Calculations on the recoil ejection of Cl from the surface of aluminum (100) (clean starting surface, added chlorine coverage 0.8 nm⁻²) (chlorine at the very top of the slab, attached through 2 Cl–Al bonds, recoiling perpendicularly outward, 0 K, 1.27 nm² cell) with DFT (r2SCAN) yield a mean length of its Cl-Al bonds to the surface before the kick of 2.38 angstrom, a Bader charge on the kicked Cl atom before the kick of -0.89 e and a pre-recoil average Bader net charge of the aluminum atoms bonded to it of 0.40 e.